Calculated properties

Within r2SCAN+U, beta-CrPO4 (#63) is found to have a ΘCW of -33 K.
Within r2SCAN+U, Tl3TiF6 (#71) is found to have a ΘCW of -0.56 K.
Within DFT-r2SCAN, double perovskite Sr2MnTeO6 (#14) is found to have a ΘCW of -220 K.
C3H15Cl3MnNO3P (#4) was studied in r2SCAN+rVV10, where its ΘCW equals -2.9 K.